Computed values

Q: What does HSE06 give for interstitial C near the interface between nitrided SiO2 and the polar faces of 4H-SiC (1.8 Å into the amorphous SiO2 from interface 1, the Si face, (0001), of 4H-SiC against nitrided SiO2, bonded to 1 C + 1 H at charge +2, bonded to 1 C + 2 Si at charge -2) (remark: one site in one model; this method missed its lab check)?
A: The isotropic Si-29 hyperfine coupling of the atom with the most spin (charge state -1) is -595.2 MHz.

Q: What does HSE06 give for a Si vacancy near the HfO2/Si(001) interface (HfO2/Si(001) interface 1 at the upper face of the Si, 1.7 Å deep in Si, site with Si coordination number 4) (remark: one site in one model; the defect moves or rebonds away from this site; this method missed its lab check)?
A: The isotropic Si-29 hyperfine coupling of the atom with the most spin (charge state -1) is -455.1 MHz.